| Compound | Symmetry | System | Functional | Separation of the silicon–phosphorus neighbours most extended by the load at 22.5% applied tensile strain [Å] |
|---|---|---|---|---|
| InP | F-43m | ordered alloy with Si substituting for 1 of 8 In atoms, charge-neutral In₇SiP₈ cell with F-43m symmetry, under [111] uniaxial tensile stress, remaining stresses zero | r2SCAN meta-GGA | 3.513 |